formula  space group  system  functional  remark  ²⁹Si a_iso [MHz]  b(²⁹Si) (A∥ = a + 2b) [MHz]
4H-SiC  P63mc  F on C's site next to interstitial O, 4H polytype, charge 0, spin 1/2, on the quasi-cubic site of C, about Cs symmetry, nucleus: Si with 4 C at 1.89 to 1.91 Å, 3.15 Å from the atom with the most spin  r²SCAN on HSE06 geometries  probably depends on the cell's size; the isotropic part lacks core polarization  -106  -0.74
β-silicon nitride  -  Si-on-N antisite defect, charge 0, spin 1/2, on the N site with 3 Si at a mean 1.73 Å, about C3h symmetry, nucleus: Si with 3 Si at 2.12 Å, part of the defect and with the most spin  HSE  this charge is never the stable one; the isotropic part lacks core polarization  -79.2  -80.2
c-silicon  -  single vacancy, charge +1, spin 1/2, about D2d symmetry, nucleus: Si with 4 Si at 2.35 to 2.37 Å, 5.96 Å from the atom with the most spin, mean of 8 alike  r²SCAN on HSE06 geometries  the ground state is unsure; may not be the lowest state of this charge; not fully relaxed; not the lowest state that a search found; rough, as it's sensitive to the k-mesh; the isotropic part lacks core polarization  -4.54  -1.05
α-quartz silica  P3_221  C dopant on an O site complexed with a C dopant on a Si site, charge -1, spin 1/2, about C1 symmetry, nucleus: Si with 3 O at 1.63 to 1.66 Å and 1 C at 1.85 Å, 1.85 Å from the atom with the most spin  PBEsol on HSE06 geometries  this charge is never the stable one; the isotropic part lacks core polarization  40.5  -3.36
zinc-blende Si0.5Ge0.5  F-43m  B dopant on a Ge site complexed with a missing Si atom, an ordered alloy, charge -1, spin 1, about C3v symmetry, nucleus: Si with 4 Ge at 2.40 to 2.42 Å, 2.42 Å from the atom with the most spin, mean of 6 alike  DD-PBE0 on HSE06 geometries  the ground state is unsure; the isotropic part lacks core polarization  -14.1  -3.05